First-principles data

cubic HfCrRuAl (F4̄3m, cubic) by r2SCAN-L => computed Eg 0.2 eV
orthorhombic TaMoRuCo₄Rh (Amm2, orthorhombic), +3% strain along the [100] axis, no transverse cell relaxation by HISS => computed Eg 0.0 eV
SrCuGe (P63/mmc) by HSE06 => computed Eg 0.0 eV
tetragonal K₄WO₅ (I4, tetragonal), (110) in-plane biaxial strain of +1% by PBEsol => computed Eg 3.3 eV